When Ce(SeO<sub>3</sub>)<sub>2</sub> in P2<sub>1</sub>/c is calculated with r2SCAN, the hydrostatic pressure coefficient of the energy gap is 29.2 meV/GPa, the theoretical band-gap deformation potential dE_g/d ln V is -1.15 eV, the theoretical direct band gap deformation potential ∂E<sub>g</sub>,dir/∂ln V is -1.16 eV and the B is 39.3 GPa.
When BiTiS<sub>3</sub> in Pnma is calculated with r2SCAN+rVV10, the net spin moment is 0.20 μB per atom.
When TaVGe in P4/nmm is calculated with r2SCAN, the tantalum 5d occupation number per atom is 4.1, the band center ε_5d − E<sub>F</sub> of occupied Ta states is -2.87 eV, the vanadium 3d occupation number per atom is 4.0, the band center ε_3d − E<sub>F</sub> of occupied V states is -2.08 eV, the germanium 4s occupation number per atom is 1.3 and the band center ε_4s − E<sub>F</sub> of occupied Ge states is -10.28 eV.
We ran r2SCAN on ZrMn<sub>3</sub>Rh<sub>4</sub> in Im-3m and found that its volume-normalised absorption cross-section of a small spherical particle in water over 400–700 nm is 14 μm²/μm³ and its volume-normalised absorption cross-section of a small spherical particle in water over 700–1350 nm is 4.6 μm²/μm³.
We ran r2SCAN on GdIn<sub>3</sub>S<sub>6</sub> in P2<sub>1</sub>/m and found that its hole mass 7° off the c-axis is 1.0 m_e, its hole effective mass along b is 1.0 m_e and its hole effective mass at 7° from the a* axis is 7.2 m_e.
We ran r2SCAN+U shifted to the HSE06 gap on MnVO<sub>4</sub> in Imma and found that its refractive index in the long-wavelength limit is 2.44, its electronic part of the relative permittivity (ε<sub>el</sub>) is 5.93, its optical constant n at 589 nm is 2.58, its optical birefringence (λ → ∞) is 0.470, its birefringence Δn at 589 nm is 0.513 and its Abbe number (ν<sub>d</sub>) is 12.
We ran r2SCAN on Sc<sub>3</sub>AsSe<sub>2</sub> in Immm and found that its reflectivity (450 nm) is 25 %, its reflectivity (550 nm) is 19 %, its reflectivity (633 nm) is 15 % and its reflectivity (650 nm) is 15 %.
When Mo5Cr3 in Cmmm is calculated with r2SCAN, the shortest Mo–Cr bond length is 2.61 Å and the closest Mo–Mo contact distance is 2.65 Å.